DFT results

LuBi(PO$_4$)$_2$ (space group P3$_2$21, #154) / r²SCAN, of the electrons alone, at long wavelengths / optical index n: 1.788 / refractive index anisotropy (Δn): 0.083
ReAlSi (space group Fmm2, #42) / r2SCAN / mean atomic volume: 13.4 Å³/atom
Y$_2$Ge$_2$Te (space group R-3m, #166) / r²SCAN+rVV10 / formation energy from the elements: -1.04 eV/atom
Cu$_6$P$_2$S (space group P-3m1, #164) / r2SCAN / magnetic moment: 0.00 μ_B/atom
Ge$_2$PoI$_2$ (space group R3m, #160) / r2SCAN / ε$_∞$: 11.15
CsF$_5$ (space group I4/mmm, #139) / r2SCAN / highest Γ-point phonon frequency without LO–TO splitting: 677 1/cm
CaInTe2 (space group I41/amd) / r²SCAN+rVV10 / smallest principal plasma frequency ħω_p: 0.97 eV / integrated solar absorptance A$_{sol}$ of an optically flat surface: 60 % / −Re(ε)/Im(ε) at a wavelength of 1064 nm: 0.26 / spectral reflectance at 1064 nm: 64 % / luminous transmittance in daylight (10 nm film): 45 % / reflectivity difference ΔR between polarisations at λ = 1064 nm: 56 points
SbBr3 (space group P212121) / HSE06 / calculated bandgap energy: 3.79 eV
MnPd$_2$Zn (space group I4/mmm, #139) / r2SCAN / spin polarization P of the electric current (P < 0 for minority spin): 0.0 % / minimum plasma frequency over all directions: 3.46 eV / largest principal value of the plasma frequency tensor: 3.73 eV / product of bulk resistivity and electron mean free path: 27.4 10⁻¹⁶ Ω m² / best-axis ρλ product: 25.4 10⁻¹⁶ Ω m² / ρ$_{0λ}$ along the worst transport axis: 28.5 10⁻¹⁶ Ω m²
NaCu$_3$Se$_2$ (space group C2/m, #12), temperature: 300, doping: 18 / a constant relaxation time in r²SCAN with spin-orbit coupling / thermoelectric power from the band structure alone at an electron density of 10¹⁸ cm⁻³ and 300 K: -155 μV K⁻¹
Th$_2$PtC$_2$ (space group I4/mmm, #139) / r2SCAN / formation energy from the elements: -0.71 eV/atom
beta-LiGaO$_2$ / r2SCAN / m$_h$* along the heaviest direction: 4.25 m_e / separation ΔE between the top valence band and the next lower band at the hole band edge: 0.09 eV / smallest vertical gap to the next band up among states near the conduction band edge: 3.13 eV / minimum energy spacing between the highest and second-highest valence bands near the band edge: 0.01 eV